Calculated properties

crystal, space group, theory, ω_p [eV], root-mean-square Fermi velocity [×10⁵ m/s], ρ·λ [×10⁻¹⁶ Ω m²], plasma frequency along the direction where it is lowest [eV], largest intraband plasma frequency [eV], ρ_0λ along the best axis [×10⁻¹⁶ Ω m²]
orthorhombic Pd4ZnAl, Pnma, r²SCAN, 5.62, 7.05, 11.4, 5.06, 6.55, 7.61